Computed values

MACE-MPA-0 (machine-learned potential) run on CoAuTl3 [P3m1] finished: formation energy per atom = 0.31 eV per atom